Simulation summary

YVOSe2 (#12) was studied in HSE06 hybrid DFT (remark: doubtful), where its theoretical band gap equals 0.52 eV.
Cd2Sn2AsSb3 (#5) (+1.5% uniaxial strain along [100]) was studied in r2SCAN meta-GGA, where its longest distance from Sn to its first shell of neighbours equals 2.842 Å and its mean transverse strain equals -0.493 %.
HfAl2Mn3 (#123) (+5.4% shear strain between [100] and [001]) was studied in DFT (PBEsol), where its density of states within about 0.2 eV of the Fermi level equals 0.869 states/eV per atom, its spin polarisation near the Fermi level equals -70.70 %, its largest spin moment on one atom equals 2.001 μB, its energy relative to the unstrained cell equals 11.04 meV/atom and its shear stress equals 4.766 GPa.
Within r2SCAN meta-GGA, ZrSn (#63) is found to have a volume of 23.1 Å³ per atom.